Computed values

Zr on Al's site in Al4Sb3As in P-43m (an ordered alloy) was studied in DD-RSH-CAM (remark: this method missed its lab check on levels), where its zero phonon line (hole capture at charge 0) equals 0.88 eV, its relaxation energy (hole capture at charge 0) equals 0.09 eV, its emission peak if radiative (hole capture at charge 0) equals 0.80 eV and its emission width at 300 K (hole capture at charge 0) equals 0.16 eV. Within r²SCAN with HSE06 band edges + a polaron self-interaction correction, Y-site Ca (Ca_Y) in rhombohedral yttrium oxyfluoride (remark: this method missed its lab check on levels) is found to have a zero phonon line (electron capture at charge 0) of 5.09 eV, a relaxation energy (electron capture at charge 0) of 1.30 eV, a mean phonon energy (electron capture at charge 0) of 46 meV, a lower bound on the Huang Rhys factor (electron capture at charge 0) of 28.2, a classical barrier to nonradiative capture (electron capture at charge 0) of 2.76 eV and an emission width at 300 K (electron capture at charge 0) of 0.68 eV. Within HSE06 hybrid DFT, interstitial W in Zn4SeS3 in P-43m (an ordered alloy) (remark: a lower state may be missing; this method missed its lab check on levels) is found to have a zero phonon line (hole capture at charge +1) of 1.80 eV, a relaxation energy (hole capture at charge +1) of 0.30 eV, a mean phonon energy (hole capture at charge +1) of 26 meV, a lower bound on the Huang Rhys factor (hole capture at charge +1) of 11.4, a classical barrier to nonradiative capture (hole capture at charge +1) of 1.85 eV and an emission peak if radiative (hole capture at charge +1) of 1.49 eV. Within r²SCAN with HSE06 band edges, Dy-site Bi (Bi_Dy) in C-type dysprosium oxide (Wyckoff 8a site, 6-fold coordinated by O, mean neighbour distance 2.28 Å) is found to have a zero phonon line (electron capture at charge +2) of 3.67 eV, a relaxation energy (electron capture at charge +2) of 1.16 eV, a mean phonon energy (electron capture at charge +2) of 68 meV, a lower bound on the Huang Rhys factor (electron capture at charge +2) of 17.1, a classical barrier to nonradiative capture (electron capture at charge +2) of 1.35 eV and an emission width at 300 K (electron capture at charge +2) of 0.71 eV. Y on Si's site in Si2CN4 in Aea2 was studied in r²SCAN with HSE06 band edges + a polaron self-interaction correction (remark: this method missed its lab check on levels), where its zero phonon line (electron capture at charge 0) equals 4.34 eV, its relaxation energy (electron capture at charge 0) equals 0.66 eV, its mean phonon energy (electron capture at charge 0) equals 83 meV, its lower bound on the Huang Rhys factor (electron capture at charge 0) equals 8.0, its classical barrier to nonradiative capture (electron capture at charge 0) equals 5.11 eV and its emission width at 300 K (electron capture at charge 0) equals 0.57 eV. W at an interstitial site (W_i) in zircon-type ZrSiO4 was studied in r²SCAN with HSE06 band edges (remark: a lower state may be missing; an unsure finite-size correction), where its zero phonon line (electron capture at charge +3) equals 3.41 eV, its relaxation energy (electron capture at charge +3) equals 0.87 eV, its mean phonon energy (electron capture at charge +3) equals 77 meV, its lower bound on the Huang Rhys factor (electron capture at charge +3) equals 11.3, its classical barrier to nonradiative capture (electron capture at charge +3) equals 1.85 eV and its emission width at 300 K (electron capture at charge +3) equals 0.64 eV. Within r²SCAN with HSE06 band edges, Zn-site Pb (Pb_Zn) in Zn7MgSe8 in F-43m (atomically ordered alloy, substitution at the 4b Wyckoff site, 4 neighbouring Se atoms, average site–Se distance 2.47 Å) is found to have a zero phonon line (electron capture at charge +1) of 1.51 eV, a relaxation energy (electron capture at charge +1) of 0.26 eV, a mean phonon energy (electron capture at charge +1) of 22 meV, a lower bound on the Huang Rhys factor (electron capture at charge +1) of 11.9, a classical barrier to nonradiative capture (electron capture at charge +1) of 1.48 eV and an emission width at 300 K (electron capture at charge +1) of 0.28 eV. Within DD-RSH-CAM, Re on Ga's site in GaAl7N8 in Cm (an ordered alloy) is found to have a zero phonon line (electron capture at charge +2) of 3.17 eV, a relaxation energy (electron capture at charge +2) of 0.76 eV, a mean phonon energy (electron capture at charge +2) of 89 meV, a lower bound on the Huang Rhys factor (electron capture at charge +2) of 8.5, a classical barrier to nonradiative capture (electron capture at charge +2) of 1.93 eV and an emission peak if radiative (electron capture at charge +2) of 2.41 eV.